Computed values

formula & symmetry & method & result \\
\hline
Cs$_3$LaSm$_2$Te$_6$ & C2/m, no. 12 & r2SCAN+rVV10 & distance to the next valence band 0.00 eV \\
FrZnCrF$_6$ & Imma, no. 74 & r2SCAN+U & nearest neighbours (Cr–F) 1.90 Å; nearest neighbours (Zn–F) 1.98 Å; nearest neighbours (Fr–F) 3.14 Å \\